When the C_O–Zr_Hf center in ferroelectric orthorhombic HfO2 (C1-symmetric defect at the 4-fold O site, q = -2) is calculated with RPBE at r²SCAN's lattice, the mean distance from C to 3 Hf neighbours (for the defect's C) is 2.109 Å.